Calculated properties

When Pd substituting for B in monoclinic Al7BN8 (Cm, no. 8) (alloy with ordered site occupancies) is calculated with DFT-r2SCAN, the nearest-neighbor Pd-N distance (charge state +2) is 2.02 Å, the magnitude of the Pd displacement from its lattice site for defect charge +2 is 0.25 Å, the nearest-neighbor Pd-N distance (charge state +1) is 2.05 Å, the magnitude of the Pd displacement from its lattice site for defect charge +1 is 0.23 Å, the nearest-neighbor Pd-N distance (charge state -2) is 2.18 Å and the magnitude of the Pd displacement from its lattice site for defect charge -2 is 0.24 Å.

We ran DFT-r2SCAN on an H atom (neighbours Ga at 1.71 Å (which has 4 O), Ga at 1.76 Å (4 O); nearest O at 2.31 and 2.44 Å) at interstitial H (charge -1; as H on metal; nearest metals Ga at 1.7 Å, Ga at 1.8 Å, Ga at 2.7 Å, Ga at 3.2 Å and Ga at 3.2 Å) in amorphous In-Ga oxide (In:Ga = 1:5) (remark: such values missed their lab check, which had only other elements; a learned potential made the glass; usually not the lowest form at this charge) and found that its electric quadrupole coupling constant C_Q of the ²H nucleus is -0.042 MHz and its η_Q is 0.81.

We ran DFT-r2SCAN on an O vacancy with added 2 H near the interface of SiO2 on the polar faces of 4H-SiC (0.7 Å into the amorphous SiO2 from interface 2, the C face (000-1) of 4H-SiC against SiO2) (remark: one site in one model; this method missed its lab check) and found that its Si–H interatomic distance, q = 0 is 1.454 Å, its ν̃_harm(Si-H), charge state 0 is 2376 cm-1, its anharmonic ν̃(Si–H) stretch, charge state 0 is 2311 cm-1, its harmonic ν(Si-D) at q = 0 is 1710 cm-1 and its anharmonic fundamental Si–²H stretch wavenumber, charge state 0 is 1676 cm-1.

We ran rev-vdW-DF2 on the band of the symmetric Mo-O stretch of O bonded to Ir and Mo (one mode per cell) at the reacting site after the step MoO2Cl2 → MoO2Cl* + Cl* on adsorbate-free Ir(111) (1.0 nm² per periodic cell) (remark: the product may have lower forms) and found that its average length of the stretching bonds is 1.779 Å.

We ran rev-vdW-DF2//r²SCAN+rVV10 on the etch step (*N)2(*NH)Si(CH3) + HCl(g) → (*N)2(*NH)SiCl + CH4(g) (HCl replacing CH3) on (0001) face of beta-Si3N4 carrying 6.0 NH2 and 6.0 NH groups per square nanometer (A_cell = 1.50 nm²) (remark: not checked against measurements) and found that its reaction energy from separated reactants to separated products is -1.23 eV, its reaction energy from separated reactants to adsorbed products is -1.35 eV and its energy required to desorb the volatile reaction product is 0.12 eV.

When a defect pair of C substituting for O and Si substituting for Hf in polar orthorhombic HfO2 (Pca21, no. 29) (charge -2, at a 4-fold site of O, C1 symmetry, local vibrational mode: the 2nd highest of 2) is calculated with PBEsol at r²SCAN's lattice (remark: its lab check passed, but had no case like this; may lie within the host's longitudinal optical band), the harmonic wavenumber ν̃ is 776 cm-1.

When an O atom (bonded to 2 In, 1 Ga and 1 Zn at 1.92 to 2.33 Å) in amorphous 2:1:3 indium-gallium-zinc oxide (quenched sample no. 7, free of defects) is calculated with r²SCAN with semicore states (remark: such values missed their lab check; a learned potential made the glass), the ¹⁷O QCC (C_Q) is 3.16 MHz.

We ran LAK ΔSCF on r²SCAN geometries on the O atom (of those within 4 Å) whose 1s level changes most at an O vacancy (charge +2) in amorphous 2:1:1 indium-gallium-zinc oxide (remark: not checked against measurements; a learned potential made the glass; without the cell's charged background, about 0.2 eV higher per unit of positive charge; some sites aren't minima in HSE06; some sites include a lasting rearrangement of the glass) and found that its ΔE_B(O 1s) relative to the O average in the defect-free film (mean of 34 sites) is 0.40 eV, its O 1s core-level binding energy shift relative to the O average in the defect-free film (minimum over 34 sites) is -1.01 eV, its XPS binding-energy shift of O 1s from the oxygen average in the defect-free film (highest value among 34 sites) is 1.13 eV, its ΔE_B(O 1s) averaged over the 4 sites with a first coordination shell of 2 In and 1 Ga, measured from the mean O value in the film without defects is 0.42 eV and its site-averaged O 1s CLS in 2 In + 1 Ga + 1 Zn coordination (4 sites, site BE minus mean O BE in the defect-free film) is 0.58 eV.

We ran DFT-HSE06 on Ti substituting for Ge in tetragonal GeSi3 (P-4m2, no. 115) (alloy with ordered site occupancies) (remark: less sure for a partly filled d or f shell; this method missed its lab check) and found that its (0/-) defect level above the top of the valence band is 0.78 eV and its (0/-) defect level below the bottom of the conduction band is 0.13 eV.

We ran DFT-HSE06 on Pd substituting for Ti in rutile TiO2 (P42/mnm, no. 136) (net magnetization 0 μB (q = 0), 1 μB (q = -1)) (remark: depends on the cell's size) and found that its (0/-) defect level above the top of the valence band is 1.86 eV and its (0/-) defect level below the bottom of the conduction band is 1.56 eV.

We ran r²SCAN+rVV10 on a shorted capacitor of wurtzite Zn0.67Mg0.33O (0001) between N-ended HfN(111) electrodes (8 cation planes thick, ordered alloy with zigzag chains of the rarer cation, rock-salt HfN strained to fit the film, abrupt single-domain model, at the interface that the polarization points away from) (remark: not checked against measurements; an electrode reconstructed) and found that its Mg(film)–Hf(electrode) contacts per unit interface area is 3.7 per nm², its minimum d(Mg–Hf) across the interface (film Mg, electrode Hf) is 2.98 Å and its mean separation of film Mg and electrode Hf atoms in contact across the interface is 2.98 Å.

When the product complex of the gas-phase ligand exchange TaH2(CH3O)3 + SiH4 → TaH3(CH3O)2 + SiH3OCH3 (singlet) is calculated with PW6B95-D3(BJ)//ωB97X-D3(BJ) (remark: not checked against measurements), the ΔH_298 with respect to the isolated reactants is 18.4 kJ mol⁻¹.

When gaseous Cu(NH2)2 (name: diamidocopper) is calculated with binary-encounter-Bethe (BEB) theory on Hartree-Fock orbitals with an ωB97M-V threshold (remark: not checked against measurements; its ionization threshold is unsure), the total electron impact ionisation cross-section at 10 eV is 0.157 Å², the total electron impact ionisation cross-section at 12 eV is 0.606 Å², the total electron impact ionisation cross-section at 15 eV is 1.41 Å² and the total electron impact ionisation cross-section at 20 eV is 2.93 Å².

When the H interstitial in h-BN (net magnetization 0 μB (q = +1), 1 μB (q = 0)) is calculated with DFT-r2SCAN (remark: one charge is never the lowest (negative U); the carrier changes its orbital on the way; such barriers missed their lab check, and real ones can be far lower), the classical hole capture barrier at charge 0 from the configuration coordinate diagram is 0.01 eV.

When one additional Rh atom in an H-free amorphous SiOC network with 9% C (net charge -1, mean of per-cell minimum-energy sites) is calculated with DFT-r2SCAN (remark: the glass is a bond-switching model), the Bader charge of Rh is -0.75 e and the total magnetization is 0.0 μ_B.

When gaseous Zn(tBu) (name: (tert-butyl)zinc) is calculated with G0W0@ωB97X-D3(BJ)//ωB97X-D3(BJ) (remark: not checked against measurements), the BE of occupied level 13 (levels counted from the highest, degeneracies grouped) is 17.9 eV, the BE of occupied level 14 (levels counted from the highest, degeneracies grouped) is 22.2 eV and the BE of occupied level 15 (levels counted from the highest, degeneracies grouped) is 25.1 eV.

When antipolar orthorhombic (Pbca) HfO2 with Gd on 12.5% of the cation sites, Si on 6.25% of the cation sites and compensating vacancies on 3.12% of the O sites (stress-free, one quasi-random Hf26Gd4Si2O62 cell) is calculated with r²SCAN+rVV10, the average Bader charge of Gd is 2.21 e, the average Bader charge of Hf is 2.72 e, the average Bader charge of Si is 3.31 e and the average Bader charge of O is -1.39 e.

When the reaction NH3(g) → NH2* + H* (dissociative adsorption; NH2 goes to the In rest atom and H to the In adatom) at an adatom and the nearest rest atom (bare In and bare In) on clean InN(0001)-(2×2) with In adatoms (in-plane supercell area 1.30 nm²) is calculated with RPBE//r²SCAN+rVV10 (remark: not checked against measurements; its electronic state is in doubt; the path was followed in a higher electronic state), the energy of the product relative to the separated reactants is -0.79 eV.

We ran r²SCAN+rVV10 on Ag-doped tetragonal (P42/nmc) HfO2 with Ag on 6.25% of cation sites and compensating vacancies on 4.69% of O sites (σ = 0, single SQS configuration, Hf30Ag2O61) (remark: not checked against measurements; the tetragonal cell is distorted, and is tetragonal only on average) and found that its average high-frequency dielectric constant ε_∞ is 4.69.

When a single W atom adsorbed at an A-type, square-microfaceted step of Cu(111) is calculated with r²SCAN+rVV10 (remark: this method missed its lab check on barriers; the adatom is metastable, as it's lower once it enters or rearranges the surface), the migration barrier on the upper terrace, by hopping is 0.077 eV, the hop barrier for an adatom attached at the step's foot, moving along the step is 0.380 eV, the activation energy for hopping down over the step edge, starting at the upper edge is 0.773 eV, the Ehrlich–Schwöbel barrier via hopping (saddle-point energy at the step minus that on the terrace) is 0.708 eV, the activation energy for step descent via the exchange mechanism, starting at the upper edge is 0.054 eV and the ES barrier for descent by exchange, E_saddle(step) − E_saddle(terrace) is -0.012 eV.

When the gas-phase dissociative ionization e⁻ + Pt(CO)2(CNMe) → Pt(CO)(CNMe) + CO⁺ + 2 e⁻ (CNMe: methyl isocyanide) is calculated with CCSD(T)//ωB97X-D3(BJ) (remark: not checked against measurements), the thermochemical threshold E_th(0 K) is 14.67 eV.

We ran DD-PBE0 on HSE06 geometries on Zn on Si's site next to interstitial Li in diamond cubic Si (Fd-3m) (charge 0, spin 1/2, about C1 symmetry, nucleus: Si with 4 Si at 2.36 to 2.37 Å, 7.69 Å from the atom with the most spin) (remark: probably depends on the cell's size; the isotropic part lacks core polarization) and found that its ²⁹Si a_iso is -5.98 MHz and its ²⁹Si anisotropic hyperfine parameter b (with A∥ = a + 2b) is -3.14 MHz.

We ran DFT-r2SCAN on an O atom (bonded to 3 In; 3.39 Å from the defect) at an O vacancy (charge +2; the missing O was bonded to 3 In and 1 Ga; nearest metals In at 2.3 Å, In at 2.3 Å, Ga at 2.5 Å, In at 2.9 Å and Ga at 3.6 Å) in amorphous In-Ga oxide (In:Ga = 1:2) (remark: such values missed their lab check; a learned potential made the glass; includes a lasting rearrangement of the glass) and found that its ¹⁷O QCC (C_Q) is 5.47 MHz and its η_Q is 0.21.

We ran r²SCAN on HSE06 geometries on a defect pair of Cl substituting for O and N substituting for O in beta-Ga2O3 (C2/m, no. 12) (charge +1, spin 1/2, on the O site with 3 Ga at a mean 1.91 Å and the O site with 3 Ga at a mean 1.87 Å, about C1 symmetry, nucleus: Ga with 3 O at 1.83 to 1.86 Å and 1 N at 1.90 Å, 1.9 Å from the atom with the most spin) and found that its nuclear quadrupole coupling constant (NQCC) of gallium-69 is 13.7 MHz and its spin density integrated over the atom's Voronoi cell is -0.004 electrons.